Within r2SCAN on r2SCAN+rVV10 geometries, a C atom (bonded to H, 2 C and Hf; one of 5 alike) of intact adsorbed HfCp(NMe2)3 on bare bixbyite In2O3(111) (coverage 0.56 per nm²) (remark: at best metastable, as a reacted form is lower) is found to have a Bader charge of C (ground state) of -0.18 e, a Bader charge of C (with the core hole, counting its charge) of -1.26 e, an adsorbate's gain of Bader electrons with the core hole (which overstates the charge transfer) of 0.19 and a range of the initial-state C 1s shifts over the like atoms (highest less lowest) of 0.13 eV.
Be on Al's site next to Ca on Al's site in wurtzite AlN (P63mc) (in its lowest form at each charge) was studied in hybrid DFT (HSE06) (remark: the pair may not be bound; not checked against measurements), where its lowest principal value of the elastic dipole (positive if it expands the crystal) (charge -2, Fermi level at the valence band top) equals -3.0 eV, its middle principal value of the elastic dipole (positive if it expands the crystal) (charge -2, Fermi level at the valence band top) equals 20.6 eV and its highest principal value of the elastic dipole (positive if it expands the crystal) (charge -2, Fermi level at the valence band top) equals 20.6 eV.
Within hybrid DFT (HSE06), O vacancy decorated with 2 H atoms near the amorphous ZrO2/amorphous Al2O3 interface (d_int = 0.1 Å (in a-Al2O3, from interface #1)) (remark: one site in one model) is found to have a net spin moment (charge state +1) of 1 μB and a largest Hirshfeld spin of one atom, on Zr (charge state +1) of 0.41 μB.
bulk InP (F-43m) in which 3.12% of the indium sites are occupied by titanium (impurity density 6.1×10²⁰ cm⁻³) (dopants neutral and periodically arranged, cell fixed at undoped r2SCAN+rVV10, Wyckoff site symmetry -42m, no SOC) was studied in LAK on r2SCAN geometries (remark: not checked against measurements; another form is close in energy, and other methods may prefer it), where its magnetic moment per dopant equals 1 μB, its magnetic moment on Ti equals 0.82 μB and its magnetic moment on Ti's neighbors equals -0.08 μB.
Within DFT (r2SCAN), the B_Si–B_Si center in 4H-silicon carbide (No. 186) (4H polytype, charge -1, C1 symmetry, local vibrational mode: the highest of 5, mostly of atoms other than the defect's B and B, in a phonon gap) is found to have a share of the mode's kinetic energy (on a C 1.65 Å from the defect's B) of 0.33, a share of the mode's kinetic energy (on a C 1.67 Å from the defect's B) of 0.15, a share of the mode's kinetic energy (on a nearby C) of 0.06, a share of the mode's kinetic energy (on a C 1.66 Å from the defect's B) of 0.06 and a share of the mode's kinetic energy (on a C 1.75 Å from the defect's B) of 0.04.
Within ωB97M-V//r2SCAN+rVV10, PH3 on C-type (bixbyite) Y2O3(111) after fluorination to 9.3 F per square nanometre (non-dissociative adsorption, θ = 0.52 nm⁻²) (remark: not checked against measurements; one of several forms of this termination) is found to have an adsorption energy (negative if bound) of -0.49 eV.
Within DFT (r2SCAN), Bi on Ru's site in amorphous Ru50Zr50 (mean over sites) (remark: not checked against measurements; a learned potential made the glass; only 2 sites gave a value; sites were chosen for an easy hop of the host's atom) is found to have a barrier to hop into a neighbouring Ru vacancy of 0.91 eV.
An O atom (neighbours Zn at 1.98 Å (which has 4 O), Zn at 1.98 Å (4 O), Zn at 2.09 Å (4 O), In at 2.10 Å (5 O); 2.54 Å from the defect) at an O vacancy (charge +2; the missing O was bonded to 1 In, 1 Ga and 2 Zn; nearest metals Zn at 2.1 Å, Zn at 2.3 Å, In at 2.4 Å, Ga at 2.4 Å and Zn at 3.3 Å) in amorphous In-Ga-Zn-O (In:Ga:Zn = 2:1:3) (broadening of 1 eV, energy axis shifted so the ZnO peak matches experiment) was studied in r2SCAN with half a core hole (remark: not checked against measurements; a learned potential made the glass), where its peak cross-section of the O K-edge absorption (1st of 3 peaks) equals 1.18 Mb, its peak cross-section of the O K-edge absorption (2nd of 3 peaks) equals 0.95 Mb and its peak cross-section of the O K-edge absorption (3rd of 3 peaks) equals 0.62 Mb.
Within HSE06 on r2SCAN geometries, an O atom (bonded to 4 Zn; 3.23 Å from the defect) at an O vacancy (charge +2; the missing O was bonded to 4 Zn; nearest metals Zn at 2.0 Å, Zn at 2.1 Å, Zn at 2.3 Å, Zn at 2.5 Å and Zn at 3.5 Å) in a-InZnO (In:Zn = 1:2) (remark: such values missed their lab check; a learned potential made the glass; includes a lasting rearrangement of the glass) is found to have a quadrupole coupling C_Q of ¹⁷O of -1.69 MHz.
Within HSE06 on r2SCAN geometries, the 36 In atoms in a-InZnO (In:Zn = 1:1) (pristine structure from quench run 7) (remark: such values missed their lab check, which had only other elements; a learned potential made the glass) is found to have a mean size of the quadrupole coupling C_Q of ¹¹⁵In (over all) of 212 MHz, a mean size of the quadrupole coupling C_Q of ¹¹⁵In (over the 21 bonded to 5 O) of 215 MHz and a mean size of the quadrupole coupling C_Q of ¹¹⁵In (over the 13 bonded to 6 O) of 207 MHz.
gaseous CrBr (name: chromium monobromide) was studied in G0W0@ωB97X-D3(BJ)//ωB97X-D3(BJ) (remark: not checked against measurements), where its binding energy of occupied level 7 (counted from the highest, with levels of like energy grouped) equals 10.7 eV and its binding energy of occupied level 8 (counted from the highest, with levels of like energy grouped) equals 22.1 eV.
A Ga atom (bonded to 4 O; 3.81 Å from the defect) at an O vacancy (charge +2; the missing O was bonded to 1 In and 1 Ga; nearest metals In at 2.3 Å, Zn at 2.9 Å, Ga at 3.1 Å, In at 3.2 Å and In at 3.3 Å) in a-InGaZnO4 obtained at a quenching rate of 3 K ps⁻¹ was studied in LAK on r2SCAN geometries (remark: such values missed their lab check; a learned potential made the glass; includes a lasting rearrangement of the glass; the sign means little, as η is near 1), where its quadrupole coupling C_Q of ⁷¹Ga equals 13.6 MHz.